{"compound": "Ta2Ni", "space_group": "Fmmm", "method": "r²SCAN", "mean Bader basin volume (Ta) [Å³]": 16.1, "mean Bader basin volume (Ni) [Å³]": 14.1}
{"compound": "BaPbSnBr6", "space_group": "P42nm", "method": "r2SCAN+rVV10", "mean Bader basin volume (Ba) [Å³]": 28.7, "mean Bader basin volume (Pb) [Å³]": 25.6, "mean Bader basin volume (Sn) [Å³]": 23.6, "mean Bader basin volume (Br) [Å³]": 43.6}
{"compound": "MgZn2V3O8", "space_group": "C2/m", "method": "r2SCAN+U", "mean Bader basin volume (Mg) [Å³]": 4.4, "mean Bader basin volume (Zn) [Å³]": 10.6, "mean Bader basin volume (V) [Å³]": 7.4, "mean Bader basin volume (O) [Å³]": 12.4}
{"compound": "KAmW₂O₈", "space_group": "#12", "method": "r²SCAN", "mean Bader basin volume (K) [Å³]": 18.8, "mean Bader basin volume (Am) [Å³]": 17.0, "mean Bader basin volume (W) [Å³]": 9.1, "mean Bader basin volume (O) [Å³]": 14.0}
{"compound": "Ca₅Zn₂Sn", "space_group": "#140", "method": "r²SCAN", "mean Bader basin volume (Ca) [Å³]": 17.8, "mean Bader basin volume (Zn) [Å³]": 41.5, "mean Bader basin volume (Sn) [Å³]": 67.0}
{"compound": "Ba₈Zn", "space_group": "#69", "method": "r²SCAN", "mean Bader basin volume (Ba) [Å³]": 60.4, "mean Bader basin volume (Zn) [Å³]": 57.1}
{"compound": "Sr₂Cu₂Sn", "space_group": "#15", "method": "r²SCAN", "mean Bader basin volume (Sr) [Å³]": 20.4, "mean Bader basin volume (Cu) [Å³]": 23.0, "mean Bader basin volume (Sn) [Å³]": 37.7}
{"compound": "NaBa₂AcTe₄", "space_group": "#10", "method": "r2SCAN+rVV10", "mean Bader basin volume (Na) [Å³]": 11.0, "mean Bader basin volume (Ba) [Å³]": 29.3, "mean Bader basin volume (Ac) [Å³]": 27.9, "mean Bader basin volume (Te) [Å³]": 55.2}
{"compound": "antiperovskite Sc₃InC", "method": "r²SCAN", "mean Bader basin volume (Sc) [Å³]": 11.8, "mean Bader basin volume (In) [Å³]": 40.1, "mean Bader basin volume (C) [Å³]": 18.1}
{"compound": "Mo2Pd3Pt4", "space_group": "C2/m", "method": "r²SCAN", "mean Bader basin volume (Mo) [Å³]": 12.6, "mean Bader basin volume (Pd) [Å³]": 14.3, "mean Bader basin volume (Pt) [Å³]": 16.7}
{"compound": "K₂Cd₂PoO₆", "space_group": "#12", "method": "r²SCAN", "mean Bader basin volume (K) [Å³]": 19.4, "mean Bader basin volume (Cd) [Å³]": 15.1, "mean Bader basin volume (Po) [Å³]": 12.1, "mean Bader basin volume (O) [Å³]": 15.7}
{"compound": "LiIrTeO₆", "space_group": "#163", "method": "r²SCAN", "mean Bader basin volume (Li) [Å³]": 3.5, "mean Bader basin volume (Ir) [Å³]": 11.4, "mean Bader basin volume (Te) [Å³]": 9.1, "mean Bader basin volume (O) [Å³]": 13.6}
{"compound": "Gd₃Pt₅", "space_group": "#189", "method": "r²SCAN", "mean Bader basin volume (Gd) [Å³]": 16.0, "mean Bader basin volume (Pt) [Å³]": 23.4}
{"compound": "Sr2CuAu4Ga3", "space_group": "P-4m2", "method": "r²SCAN", "mean Bader basin volume (Sr) [Å³]": 18.9, "mean Bader basin volume (Cu) [Å³]": 15.8, "mean Bader basin volume (Au) [Å³]": 26.8, "mean Bader basin volume (Ga) [Å³]": 16.7}
{"compound": "Fe2Ni7", "space_group": "P-62m", "method": "r²SCAN", "mean Bader basin volume (Fe) [Å³]": 10.3, "mean Bader basin volume (Ni) [Å³]": 11.0}
{"compound": "TiNb₅", "space_group": "#12", "method": "r²SCAN", "mean Bader basin volume (Ti) [Å³]": 12.0, "mean Bader basin volume (Nb) [Å³]": 19.0}